DFT results

## tetragonal AuK₅O₂Se (P4/mmm)
MACE-MPA-0+D3(BJ) (machine-learned potential) results
remark: without LO-TO splitting
highest optical phonon frequency at Γ: 587 cm-1

## tetragonal OsNaCsO₄ (I4̄), -1% equibiaxial strain in (100)
r2SCAN results
remark: without LO-TO splitting
highest optical phonon frequency at Γ: 900 cm-1

## L12 Ir₃Ti (Pm3̄m), +2% biaxial strain parallel to (111), zero out-of-plane strain
PBEsol results
remark: without LO-TO splitting
highest optical phonon frequency at Γ: 206 cm-1

## cubic PbRhZrLi (F4̄3m), cell parameters taken from LiZrRhSn
PBEsol results
remark: without LO-TO splitting
highest optical phonon frequency at Γ: 388 cm-1